With HSE06, we obtain for a neutral Ag vacancy in LaAg2Al3 (P6/mmm) (36-atom cell, from the pure elements) (remark: doubtful: it includes the strain energy of another functional's geometry) an energy of formation of 0.72 eV.

Calculations on the neutral cesium vacancy (next to 4 As and 8 Cs) in caesium arsenide (Cs3As) (P63cm, #185) (Cs-rich limit, 24-atom supercell) with r²SCAN+rVV10 yield an energy of formation of 1.01 eV.

With r²SCAN, we obtain for a neutral Sc vacancy in ScCrS3 (R-3) (30-atom cell, from the pure elements) an energy of formation of 7.48 eV.

Calculations on neutral silicon on the germanium site (site 5 of 5) in ordered Si0.5Ge0.3125Sn0.1875 (P3m1, #156) (64 atoms per supercell, pure elements as reference) with GAM (remark: doubtful: it includes the strain energy of another functional's geometry) yield an energy of formation of -0.01 eV.